Computed values

PET-OMAD-S (machine-learned potential) predicts that Cl$_{\mathrm{N}}$ in hexagonal WMoN$_2$ (#194) (substitution level 1/16) has an energy of substitution of 4.56 eV.
hybrid DFT (HSE06) gives the (11-20) surface of InScO3 (R3c) (5.5 Å film) a CBM depth below vacuum of 4.17 eV.
hybrid DFT (HSE06) gives a (10$\bar{1}$1)-oriented beta-quartz BeF$_2$ surface (13.3 Å thin film) a calculated band-gap energy of 8.37 eV.
PET-OMat-S (machine-learned potential) predicts that a neutral C vacancy in Nb2C (Pnma) (24-atom cell, C-rich) has a defect formation energy of 2.53 eV.
DFT (r2SCAN) gives triclinic In$_8$O$_{11}$N (#1) (dopants on mutually distant sites) a total spin magnetic moment of the cell of 2 μB and a highest spin magnetic moment among all atomic sites of 0.670 μB.
DFT (LDA) predicts that Bi7Sb (R-3m) (far pair) (remark: doubtful: it includes the strain energy of another functional's geometry) has a pairwise interaction energy ΔE$_{int}$ (positive = repulsive) of -0.006 eV.
HSEsol predicts that P$_{\mathrm{O}}$ (4-fold site) in orthorhombic HfTiZr$_2$O$_8$ (#42) (substitution level 1/16) has a calculated maximum gap around the Fermi energy of 1.251 eV, a calculated occupied-unoccupied gap of 0.873 eV, a total spin magnetic moment of the cell of 1 μB and a highest spin magnetic moment among all atomic sites of 0.321 μB.
HSE06@PBE predicts that neutral P$_{\mathrm{N}}$ (site 4 of 4) in monoclinic B$_3$N$_2$P (#8) (36-atom supercell) has a calculated maximum gap around the Fermi energy of 1.633 eV and a calculated occupied-unoccupied gap of 1.633 eV.
DFT-PBEsol gives a (001)-oriented slab of CoFe (~8 Å thick ({110} of the parent cubic lattice), outermost Fe replaced by Mn) a WF of 4.85 eV.
DFT (LDA) predicts that Zr substituting for Ti in TiTaSi4 (C2) (1 in 5) (remark: doubtful: it includes the strain energy of another functional's geometry) has an energy of substitution of 0.04 eV.
Measurements on bulk ZnSe (wurtzite, P63mc) find a band gap of 2.8 eV (0 K, direct). DFT-PBEsol gives the (10-10) surface of wurtzite ZnSe (P63mc) (14.0 Å film) a calculated lowest direct band-gap energy E$_{dir}$ of 1.464 eV.
DFT-PBEsol predicts that a (10$\bar{1}$0)-oriented hexagonal Ta$_5$NbN$_6$ surface (#189) (4.5 Å thin film) has a specific surface energy of 3.64 J/m².